DFT results

DFT (LDA) run on orthorhombic PtCoW (No. 44) finished: near-Fermi-level density of states (DOS, window half-width ≈ 0.2 eV) = 0.768 states/eV per atom, Fermi-surface average of vF = 4.069 10⁵ m/s